Computed values

Task: estimate the r2SCAN+rVV10 result for an orthorhombic CaB2O4(001)/rhombohedral MoS2(0001) junction.
Answer: ideal work of separation (W_sep) 0.288 J/m2, shortest interatomic distance across the interface 2.98 angstrom and dipole potential step across the interface 0.0905 eV

Q: What does r2SCAN+rVV10 give for an orthorhombic Bi2TeO6(010)/cubic Si(100) junction?
A: The ideal work of separation (W_sep) is 3.82 J/m2, the shortest interatomic distance across the interface is 1.63 angstrom and the dipole potential step across the interface is 1.17 eV.